compound & case & method & remark & principal value of A(⁶⁹Ga) closest to zero [MHz] & middle principal value of A(⁶⁹Ga) by magnitude [MHz] & largest-magnitude principal value of the ⁶⁹Ga hyperfine tensor [MHz] \\
\hline
wurtzite gallium(III) nitride & V_Ga, charge -1, spin 1, about Cs symmetry, nucleus: Ga with 4 N at 1.86 to 1.97 Å, 3.87 Å from the atom with the most spin & DFT-HSE06 & the isotropic part lacks core polarization & -6.45 & -6.93 & -7.10 \\